Cd7 S4 Se3 Te1 Zn1 in Pm, #6 was studied in DFT (PBEsol) (remark: doubtful: it includes the strain energy of another functional's geometry), where its mixing energy relative to Cd8S4Se3Te and Zn8S4Se3Te in the Pm structure equals -2.765 meV per atom.